r²SCAN gives ThSc2N3 (P-3m1, No. 164) a mass per unit volume of 7.57 g/cc, an energy above the lowest-energy combination of other phases of 147 meV/atom, an E_coh of 6.61 eV/atom and a D(EF) of 0.24 per eV per atom.

r²SCAN gives Mo2Tb2C3 (C2/m, No. 12) a mass per unit volume of 8.67 g/cc, an energy above the lowest-energy combination of other phases of -53 meV/atom and a D(EF) of 0.21 per eV per atom.

r²SCAN predicts that ZrCu4Te4 (P-43m, No. 215) has a mass per unit volume of 6.33 g/cc, an energy above the lowest-energy combination of other phases of 58 meV/atom and an E_coh of 3.74 eV/atom.

r²SCAN gives HfSc4CN4 (R-3m, No. 166) a mass per unit volume of 5.99 g/cc, an E_coh of 6.74 eV/atom and a D(EF) of 0.218 per eV per atom.

r2SCAN+rVV10 predicts that Sc2Lu (Cmcm, No. 63) has a mass per unit volume of 5.62 g/cc, an energy above the lowest-energy combination of other phases of 10 meV/atom, an E_coh of 4.33 eV/atom and a D(EF) of 0.82 per eV per atom.

r²SCAN gives Cu2MgGeTe4 (I-42m) a mass per unit volume of 5.36 g/cc, an energy above the lowest-energy combination of other phases of 28 meV/atom and an E_coh of 3.14 eV/atom.

r2SCAN+U predicts that Fe5Y3O12 garnet has a mass per unit volume of 5.15 g/cc and an energy above the lowest-energy combination of other phases of -4 meV/atom. When it is measured, the density is 5.172 g/cm³.

r²SCAN gives Th3P4-type Nd3Te4 a mass per unit volume of 7.17 g/cc, an energy above the lowest-energy combination of other phases of 60 meV/atom and a D(EF) of 0.69 per eV per atom. Experiment gives it a density of 7.41 g/cm³ (cubic, theoretical density).